optB86b-vdW predicts that the (001) surface of orthorhombic NiGe (space group Pnma) (11.5 Å film) has a work function of 4.62 eV.

r2SCAN predicts that the (110) surface of PdCd (space group P4/mmm) (6.4 Å film) has a work function of 4.32 eV.

r2SCAN predicts that the (110) surface of Ti5RhCo4 (space group P4/mmm) (8.3 Å film) (remark: doubtful) has a work function of 4.15 eV.

PBEsol predicts that a (100) thin film of ScNiC2 (approximately 8 Å thick, with Cu on the outermost Ni sites) has a work function of 3.87 eV.

r2SCAN+SOC gives the (11-20) surface of V4N2PAs (space group P-6m2) (7.5 Å film) a work function of 4.67 eV.

BLYP gives a Bi_Te center (site 1 of 4) in a sheet of Sb2STe2 (1 of 8 replaced) (remark: doubtful) a work function of 4.82 eV.

SG4 gives the (110) face of tetragonal TaW2Mo (space group P4mm) (thickness t = 6.7 Å) a work function of 4.73 eV.

r2SCAN+SOC predicts that the (11-20) face of hexagonal Ca2Mg6Y (space group P6/mmm) (thickness t = 13.6 Å) has a work function of 3.67 eV.

HSE06 predicts that a (100) film of CoZnSn (about 10 Å thick (on the ordered crystal's own axes), with Fe for the outermost Co) (remark: doubtful: the cells may be in different spin or electronic states, so their differences needn't come from the stated change) has a work function of 4.36 eV.

PBEsol predicts that the (110) surface of MgNi2Sb (space group Fm-3m) (4.3 Å film) has a work function of 3.78 eV.

r2SCAN gives the (11-20) face of millerite (nickel sulphide) (thickness t = 14.1 Å) a work function of 5.44 eV.

r2SCAN+D3(BJ)-ATM gives the (001) surface of Ta2Pd (space group P4/nmm) (9.3 Å film) a work function of 4.31 eV.

r2SCAN gives the (110) face of tetragonal TiNbMoZn (space group P4mm) (thickness t = 6.9 Å) a work function of 4.58 eV.

r2SCAN gives the (111) face of cubic Ir3Rh (space group Pm-3m) (thickness t = 4.4 Å) a work function of 5.40 eV.

r2SCAN+rVV10 predicts that the (100) face of tetragonal dinickel silicide (space group P4/nmm) (thickness t = 15.3 Å) has a work function of 4.86 eV. Experimentally, Ni2Si (Pnma) has a work function of 4.94 eV.

LDA predicts that the (101) surface of Mg5Pt3 (space group I4/mcm) (9.4 Å film) has a work function of 3.43 eV.

LDA predicts that the (0001) face of trigonal Nb2W4Mo3 (space group P-3m1) (thickness t = 8.2 Å) has a work function of 4.52 eV.

r2SCAN predicts that a (11-20) thin film of SrPtAs (around 11 Å in thickness, indices relative to the ordered structure's axes) has a work function of 3.73 eV.

AM05 gives the (11-20) face of hexagonal FeCoPt (space group P-6m2) (thickness t = 8.2 Å) a work function of 4.75 eV.

HSE06 gives a neutral Te vacancy (site 1 of 3) in a sheet of Mo2SeTe3 (36-atom cell) (remark: doubtful) a work function of 4.43 eV.

PBEsol gives the (11-20) face of trigonal Nb3CrAl2C2 (space group P3m1) (thickness t = 6.1 Å) a work function of 3.73 eV.

LDA gives the (110) face of monoclinic SrAu3Sn2 (space group C2/m) (thickness t = 9.2 Å) a work function of 3.52 eV.

PBEsol+SOC predicts that the (001) surface of Sc2TiMnSi2 (space group P-4m2) (7.0 Å film) has a work function of 2.83 eV.

HSE06 gives the (110) surface of NiAu3 (space group P4/mmm) (4.1 Å film) (remark: doubtful) a work function of 5.15 eV.